DFT results

r2SCAN+rVV10 run on pristine (100) surface of TiN, H2O adsorbed on a full inhibitor layer of trimethoxy(propyl)silane (bound by Si(nPr)(OMe)3 → SiC5H13O2* + CH3O*; 1.7 per nm²), 1.78 nm² supercell finished: minimum O(molecule)–Ti(surface) distance = 2.23 angstrom, minimum H(molecule)–O(surface) distance = 1.45 angstrom, max. Δd/d0 of the molecule's O-H bonds on adsorption = 9 %, net molecular charge in the adsorbed state (Bader partitioning) = -0.04 e